1. RuInO<sub>4</sub> in P2<sub>1</sub>/c, monoclinic: PBEsol+DMFT calculated energy band gap 0.5 eV